Calculated properties

Fe [Fm-3m], (001) surface, 3.6 Å film by WC (remark: doubtful: it includes the strain energy of another functional's geometry) => E_surf 2.9 J m-2 [experiment: Fe (bcc, Im-3m): mean surface energy = 2.1 J/m²]
NiPt2Pd3Si3 [Amm2] by PET-OMat-S (machine-learned potential) => formation energy from the elements -0.7 eV/atom
TlI (thallium iodide) [Cmcm], nanosheet, 1 layer by LDA => formation energy from the elements -0.8 eV/atom
Al2GaInO6 [R3], neutral Al-on-In antisite (AlIn), 40-atom cell, from the pure elements by GGA-PBE => formation enthalpy -3.5 eV
MgSn2O3 [P21/m] by GGA-PBE => calculated lowest direct band-gap energy E_dir 1.210 eV
CaMnO3 (calcium manganite) [Pnma] by r²SCAN (remark: not the ground state) => net magnetization 0.6 μB/atom
CsCl-type PbLi, (110) surface plane, 7.6 Å film by GGA-PBE (remark: doubtful) => density of electronic states g(E) within roughly 0.2 eV on either side of the Fermi level 0.363 states/eV per atom
Bi2Sb4Te9 [P-3m1] by PET-OMAD-S+D3(BJ) (machine-learned potential) => C44 38.64 GPa, Poisson's ratio (Voigt–Reuss–Hill average) 0.308
GaAl2Sb3 [Imm2], (010) surface, 19.6 Å film by LDA => electron affinity χ 4.1 eV
α-tin, (110) surface plane, 11.6 Å film, hydrogen-capped by GGA-PBE => IP 4.5 eV
NbZr3Hf2N6 [P2/m], S-on-N substitution (SN) (next to 1 Hf, 1 Nb and 4 Zr), 1 in 12 by r²SCAN => density of electronic states g(E) within roughly 0.4 eV on either side of the Fermi level 0.295 states/eV per atom
ZrHf3O8 [Pmm2], neutral Hf-site vacancy (VHf) (site 1 of 2), 24-atom cell by rSCAN => cell spin magnetic moment 4 μB, largest single-site spin moment (m_max) 0.868 μB
MgSnGe2O4 [Amm2] by LDA => conduction-band effective mass 0.47 mₑ
Sn2S3Se [P3m1], neutral interstitial S (S_i), under +1% of biaxial strain in the (0001) plane, 24-atom cell, from the pure elements by r²SCAN (remark: doubtful: it includes the strain energy of another functional's geometry) => formation enthalpy 1.8 eV
InSc2N3 [I4/mmm], O-on-N substitution (ON) (next to 4 In and 2 Sc), 1 in 15 by MACE-MPA-0+D3(BJ) (machine-learned potential) => energy of substitution -3.2 eV
Al3AsSb2 [P3m1], (11-20) surface, 4.2 Å film by GGA-PBE (remark: doubtful: it includes the strain energy of another functional's geometry) => E_surf 0.5 J m-2
SnAuNi2, thin (110)-oriented layer, about 9 Å thick by LDA (VWN) => density of electronic states g(E) within roughly 0.2 eV on either side of the Fermi level 0.633 states/eV per atom
Sr2CuO3 (distrontium cuprate) [Immm], (001) surface plane, 18.8 Å film by GGA-PBEsol => work function φ 2.1 eV
Pd3Mg2O8 [P6_3mc] by GGA-PBEsol => calculated widest DOS gap near the Fermi level E_F 0.774 eV, calculated E_LUMO − E_HOMO 0.774 eV
Al3InN4 [Cm], (010) surface plane, 6.4 Å film by GGA-PBEsol => electron affinity χ 3.9 eV
Co2GeS2Se [P2_1], (001) surface plane, 16.6 Å film by GGA-PBE (remark: doubtful: it includes the strain energy of another functional's geometry) => E_surf 0.6 J m-2
ZrHfSi2O8 [I-4m2], B-on-Si substitution (BSi) (site 1 of 2), 1 in 6 by GGA-PBE (remark: doubtful: it includes the strain energy of another functional's geometry) => energy of substitution 3.7 eV
2H-MoSe2 [P63/mmc], neutral Mo vacancy, 24-atom cell, Mo-rich by LDA => formation enthalpy 5.1 eV
AlSb (aluminum antimonide), (110) surface plane, 4.4 Å film by r²SCAN => IP 5.4 eV [experiment: ionisation energy = 5.22 eV (single crystal, (110) face, 2e+17 carriers per cm³, 300 K, p-type, photoemission threshold)]